Simulation summary

| formula | space group | system | method | remark | result |
|---|---|---|---|---|---|
| Al2Ni2Se5 | P-3m1, trigonal | - | rVV10 | not the ground state; doubtful | average volume per atom 21.3 Å³ per atom |
| Mg6YAg4 | P-6m2 | Li substituting for Mg (4-fold site), 1 in 18 | HSE06 | - | D(E) averaged from about 0.4 eV below to about 0.4 eV above E_F 0.366 states/eV per atom |
| Ga2In2IrSr | Pmma, orthorhombic | neutral iridium self-interstitial (Ir_i), periodic cell with 24 atoms | r2SCAN | - | maximum host-atom displacement 0.406 Å |
| VMnFeGa | F-43m | (110) surface, 4.0 Å film | r2SCAN+rVV10 | doubtful | workfunction 4.45 eV |
| Zr6Cu2PN | C2/m | - | HSE06 | - | average volume per atom 18.0 Å³ per atom |
| Sr2ZnPAs | Cmc21 | (100) surface, 4.2 Å film | HSE06 | doubtful: it includes the strain energy of another functional's geometry | E_surf 0.80 J m-2 |
| ZrCuNaTe3 | Pnma, orthorhombic | - | HISS | - | calculated E_gap 0.92 eV |
| Al4InTi3N8 | P3m1, trigonal | - | HSE06 | - | largest local magnetic moment (spin contribution) 0.675 μB |